First-principles data

gaseous TaHF, name: fluorohydridotantalum by binary-encounter-Bethe (BEB) theory on Hartree-Fock orbitals with an ωB97M-V threshold (remark: not checked against measurements; Hartree-Fock's electronic state may differ from DFT's; a ground state's spin is unsure) => total electron ionization (EI) cross-section maximum 6.66 Å², electron energy at the peak of the ionisation cross section 70 eV
1T-rhodium ditelluride, r2SCAN-relaxed structure by DFT (r2SCAN) (remark: without dispersion, so weakly bound layers or chains may lie too far apart) => G/A (ballistic) across (0001) 0.440 ×10¹⁵ S/m², G/A (ballistic) across (10-10) 0.608 ×10¹⁵ S/m², G/A (ballistic) across (11-20) 0.606 ×10¹⁵ S/m², G/A (ballistic) across (10-11) 0.564 ×10¹⁵ S/m²
pristine W(110), inhibitor layer of butylsilane (bound by SiH3(nBu) → SiC4H11* + ½ H2), surface cell area 1.48 nm² by optB88-vdW//r²SCAN+rVV10 (remark: r2SCAN+rVV10 missed its lab check on layers' densities and losses) => reaction energy per newly adsorbed molecule as the surface density rises from 0 to 0.7 molecules/nm² -2.39 eV, reaction energy per newly adsorbed molecule as the surface density rises from 0.7 to 1.3 molecules/nm² -2.54 eV, reaction energy per newly adsorbed molecule as the surface density rises from 1.3 to 2 molecules/nm² -2.51 eV, reaction energy per newly adsorbed molecule as the surface density rises from 2 to 2.7 molecules/nm² -2.43 eV, reaction energy per newly adsorbed molecule as the surface density rises from 2.7 to 3.4 molecules/nm² -2.85 eV, reaction energy per newly adsorbed molecule as the surface density rises from 3.4 to 4 molecules/nm² -3.27 eV
the gas-phase dissociative ionization e⁻ + MoO2(OMe) → MoO(OMe) + O⁺ + 2 e⁻ by PBE0-D3(BJ)//ωB97X-D3(BJ) (remark: not checked against measurements) => thermodynamic threshold energy at 0 K 19.94 eV
iron–iodine neutral-atom pair in isolation, lowest electronic state found, relative to the separated-atom limit by scalar-relativistic LDA (remark: not checked against measurements) => interaction potential at an internuclear distance of 1.3 Å 40.57 eV, interaction potential at an internuclear distance of 1.4 Å 24.81 eV, interaction potential at an internuclear distance of 1.5 Å 14.56 eV, interaction potential at an internuclear distance of 1.6 Å 7.819 eV, interaction potential at an internuclear distance of 1.8 Å 0.510 eV, interaction potential at an internuclear distance of 2 Å -2.464 eV
Ti(CH3)2Cp2 adsorbed on Al-terminated Al3Ti(110) precovered with 2.7 CH3CH(CH2)CH3 per nm², supercell area of 1.87 nm² by optB88-vdW//rev-vdW-DF2 (remark: the same calculation in rev-vdW-DF2 missed its lab check on clean surfaces; the program warned about an electronic state; an adsorbed state may be short-lived; it may split as it lands) => ΔE_ads (negative for stable adsorption) -1.21 eV
gaseous NsBu2, name: di-sec-butylaminyl radical by binary-encounter-Bethe (BEB) theory on Hartree-Fock orbitals with an ωB97M-V threshold (remark: not checked against measurements) => electron-impact TICS at 70 eV 22.6 Å², electron-impact TICS at 100 eV 22.1 Å², electron-impact TICS at 200 eV 17.7 Å², electron-impact TICS at 500 eV 10.4 Å², electron-impact TICS at 1000 eV 6.29 Å²
cubic InNb3 [#223], r2SCAN-relaxed structure by r²SCAN + Boltzmann transport with a constant relaxation time (remark: this method missed its lab check on Hall coefficients for a constant mean free path; the lattice has imaginary phonons at 295 K in one or more functionals; the mean Hall coefficient's sign depends on the scattering that is assumed) => ordinary RH at 295 K (low-field limit, negative if electron-like) 0.766 ×10⁻¹⁰ m³/C
gas-phase reaction Al(NH2)(NMe2)2 → Al(NH2)(NMe2) + NMe2 by a collision-limit estimate on r²SCAN-D4//PBE0-D3(BJ) (remark: not checked against measurements) => common logarithm of an upper bound on the high-pressure-limit rate constant in s⁻¹ at 200 °C -18.6, common logarithm of an upper bound on the high-pressure-limit rate constant in s⁻¹ at 300 °C -11.9, common logarithm of an upper bound on the high-pressure-limit rate constant in s⁻¹ at 400 °C -7.2
cubic Pd3LaS4 [#223], r2SCAN-relaxed structure by DFT (PBEsol) => mean Fermi velocity vF 3.41 ×10⁵ m/s
bare TiN(100), reaction MoF6 → MoF5* + F* at a full inhibitor layer of acetylacetone (enol) (bound by Hacac → C5H7O2* + ½ H2; 3.4 per nm²), less one molecule per cell,, 1.78 nm² cell by optB88-vdW//r²SCAN+rVV10 (remark: not checked against measurements; other bonds change too) => reaction energy to the adsorbed products, relative to the separated reactants -3.94 eV
dried amorphous SiO2 surface with strained, exposed Si and a free OH density of 1.4 nm⁻², C atom (bonded to H, 2 C and Ru; one of 5 alike) of intact adsorbed (2,4-dimethylpentadienyl)(ethylcyclopentadienyl)ruthenium, coverage 0.69 × 10¹⁴ cm⁻² by r²SCAN+rVV10 (remark: one small patch, and a learned potential made the glass; the surface is metastable, as it has a lower form) => bonded C–H distance 1.08 angstrom, shortest C–C bond length 1.42 angstrom, length of the longest carbon–carbon bond 1.44 angstrom, bonded C–Ru distance 2.19 angstrom, perpendicular height above the outermost heavy atom of the adsorbate-free substrate 3.8 angstrom
bare, unpassivated (110) GaAs, O atom (bonded to H and C; donating an H bond to O) of intact adsorbed acetylacetone (enol), coverage 0.74 × 10¹⁴ cm⁻² by r²SCAN+rVV10 => bonded O–H distance 1.00 angstrom, bonded O–C distance 1.31 angstrom, d(H···O) of the donated H-bond 1.64 angstrom, perpendicular height above the outermost heavy atom of the adsorbate-free substrate 2.2 angstrom
cubic GaAuLi2 [#216] by r²SCAN + spin-orbit coupling + Boltzmann transport (remark: the same calculation in r2SCAN missed its lab check) => intrinsic (phonon-limited) resistivity ρ at 295 K 8.99 uOhm cm, intrinsic (phonon-limited) resistivity ρ at 373 K 11.6 uOhm cm, intrinsic (phonon-limited) resistivity ρ at 673 K 21.5 uOhm cm
slab model of the monoclinic ZrO2 (001) surface (P21/c, free-standing, 6 cation layers), uncapped, biaxial strain: -3% by LDA on r²SCAN+rVV10 geometries (remark: not checked against measurements) => specific surface energy (mean of both faces, relative to the equally strained crystal) 1.70 J/m², relative energy (unstrained monoclinic P21/c bulk taken as zero) 487.9 meV per cation, energy of the equally strained parent crystal relative to the unstrained bulk monoclinic (P21/c) phase 40.2 meV per cation, magnitude of the vacuum-level offset between the two faces 0.00 eV
gaseous SbMe2(iPr)⁺, doublet, cation of: isopropyldimethylantimony by ωB97X-D3(BJ) => Hirshfeld charge on Sb 0.63 e, net Hirshfeld charge of each methyl (CH3) ligand 0.09 e, Hirshfeld (stockholder) charge of the propan-2-yl group 0.20 e, Hirshfeld spin population on the Sb atom 0.69, Hirshfeld spin population of each methyl group bound to the central atom 0.08, Hirshfeld spin population on the isopropyl ligand 0.15